zinc blende GaAs in F-43m, no. 216, arsenic antisite on the gallium site, charge +1, spin 1/2, about Td symmetry, nucleus: As with 4 As at 2.53 to 2.54 Å, part of the defect, 2.53 Å from the atom with the most spin | DD-PBE0 on HSE06 geometries | quadrupole coupling eQVzz/h of ⁷⁵As 0.00 MHz | net spin on the atom (in its Voronoi cell) 0.063 electrons